{"formula": "NbHfVC3", "sg": "P3m1", "case": "(11-20)-oriented surface, 9.4 Å slab", "xc": "r²SCAN", "surface energy [J/m2]": 3.33}
{"formula": "Pd2Te3", "sg": "P-3m1", "case": "(10-10)-oriented surface, 3.5 Å slab", "xc": "GGA-PBEsol", "surface energy [J/m2]": 0.38}
{"formula": "AuNb", "sg": "Cmme", "case": "(100)-oriented surface, 3.6 Å slab", "xc": "HSE06", "remark": "doubtful: it includes the strain energy of another functional's geometry", "surface energy [J/m2]": 1.82}
{"formula": "UTcC2", "sg": "Pnma", "case": "(001) surface, 5.5 Å film", "xc": "SevenNet-0 (machine-learned potential)", "surface energy [J/m2]": 2.19}
{"formula": "NaAsS2", "sg": "C2/c", "case": "(100) surface, 13.2 Å film", "xc": "GGA-PBEsol", "surface energy [J/m2]": 0.30}
{"formula": "Cu2Ba3O6", "sg": "I4/mmm", "case": "(101)-oriented surface, 7.7 Å slab", "xc": "MACE-MPA-0 (machine-learned potential)", "surface energy [J/m2]": 0.67}
{"formula": "Ga2TiZr2", "sg": "P4/mbm", "case": "(100)-oriented surface, 10.5 Å slab", "xc": "PET-OMat-S (machine-learned potential)", "surface energy [J/m2]": 1.96}
{"formula": "CuAuNi2", "sg": "I-4m2", "case": "(100)-oriented surface, 3.7 Å slab", "xc": "LDA", "remark": "doubtful: it includes the strain energy of another functional's geometry", "surface energy [J/m2]": 2.44}
{"formula": "L21 InAu2Y", "case": "(110)-oriented surface, 7.3 Å slab", "xc": "HSE06", "remark": "doubtful: it includes the strain energy of another functional's geometry", "surface energy [J/m2]": 1.00}
{"formula": "Hf2CN", "sg": "P4/nmm", "case": "(110)-oriented surface, 9.1 Å slab", "xc": "r²SCAN", "surface energy [J/m2]": 1.70}
{"formula": "Nb3WC4", "sg": "R-3m", "case": "(11-20) surface, 7.8 Å film", "xc": "PET-OMat-S (machine-learned potential)", "surface energy [J/m2]": 2.48}
{"formula": "NiAgCu3", "sg": "R3m", "case": "(11-20) surface, 7.8 Å film", "xc": "r²SCAN+rVV10", "remark": "doubtful: it includes the strain energy of another functional's geometry", "surface energy [J/m2]": 1.77}
{"formula": "AlZn2Sc2", "sg": "P4/mbm", "case": "(100)-oriented surface, 6.7 Å slab", "xc": "r²SCAN", "surface energy [J/m2]": 1.52}
{"formula": "GaFe4Ti5", "sg": "P4/mmm", "case": "(101)-oriented surface, 11.5 Å slab", "xc": "r²SCAN", "surface energy [J/m2]": 2.73}
{"formula": "Sn4AgCo2", "sg": "R-3m", "case": "(10-11)-oriented surface, 3.6 Å slab", "xc": "PET-OMat-S (machine-learned potential)", "surface energy [J/m2]": 0.71}
{"formula": "Ga2ZnCuLa", "sg": "I-4m2", "case": "(100)-oriented surface, 4.3 Å slab", "xc": "HSE06", "remark": "doubtful: it includes the strain energy of another functional's geometry", "surface energy [J/m2]": 1.29}
{"formula": "NbAu2Zn3", "sg": "P4/mmm", "case": "(101) surface, 11.1 Å film", "xc": "HSE06", "remark": "doubtful: it includes the strain energy of another functional's geometry", "surface energy [J/m2]": 1.30}
{"formula": "YSO", "sg": "Cmce", "case": "(110)-oriented surface, 5.1 Å slab", "xc": "MACE-MPA-0 (machine-learned potential)", "surface energy [J/m2]": 0.97}
{"formula": "HfY2MgO6", "sg": "P21/c", "case": "(010)-oriented surface, 5.7 Å slab", "xc": "r²SCAN+D3(BJ)", "surface energy [J/m2]": 1.72}
{"formula": "IrTiGe", "sg": "Pnma", "case": "(001)-oriented surface, 11.0 Å slab", "xc": "GGA-PBEsol", "surface energy [J/m2]": 2.37}
{"formula": "Rh3BSn", "sg": "I4/mcm", "case": "(100)-oriented surface, 8.6 Å slab", "xc": "PET-OMAD-S (machine-learned potential)", "surface energy [J/m2]": 1.86}
{"formula": "Al4Ir3", "sg": "R-3m", "case": "(0001)-oriented surface, 13.5 Å slab", "xc": "HSE06", "remark": "doubtful: it includes the strain energy of another functional's geometry", "surface energy [J/m2]": 1.70}
{"formula": "ordered In0.5Al0.5As0.5Sb0.5", "sg": "Pmmn", "case": "(100)-oriented surface, 17.5 Å slab", "xc": "LDA", "remark": "doubtful: it includes the strain energy of another functional's geometry", "surface energy [J/m2]": 0.54}
{"formula": "LaBaNO", "sg": "Pca21", "case": "(010)-oriented surface, 8.6 Å slab", "xc": "GGA-PBEsol", "surface energy [J/m2]": 0.42}